First-principles data

PBEsol against the same mixture relaxed again run on Ca6ZrS8 (Fm-3m), compare: mixture finished: energy in PBEsol above the mixture of its competing phases = -5 meV per atom